r2SCAN run on Pd8TeS (P-4) finished: volume per atom = 16 Å³ per atom
PBEsol run on rhombohedral SiZr3SnO10 (R3m, no. 160) finished: volume per atom = 10 Å³ per atom